DFT results

Mg6 cluster adsorbed on clean TaC(100), lowest heaped or upright form
functional: r²SCAN+rVV10
shortest Mg-Mg distance within the cluster: 3.01 Å
shortest distance to a surface C atom: 2.18 Å
net Hirshfeld spin moment on the cluster: 0.0 μB
adhesion energy against the free cluster frozen in this shape (positive if bound): 8.38 eV